First-principles data

1. Rb2PdI2Br4 (I4/mmm, #139), neutral antisite I on the Br sublattice (IBr), simulation box of 36 atoms: B1WC calculated widest DOS gap near the Fermi level E_F 1.257 eV, calculated energy of the lowest unoccupied state relative to the highest occupied state 1.257 eV
2. magnesium aluminium oxide (Cmcm, #63), C-for-O substitution (CO) (next to 3 Al), 1 out of 24: PBE0 calculated widest DOS gap near the Fermi level E_F 3.193 eV, calculated energy of the lowest unoccupied state relative to the highest occupied state 3.193 eV, net spin magnetization integrated over the cell 2 Bohr magnetons, maximum spin magnetic moment on a single atom 0.768 Bohr magnetons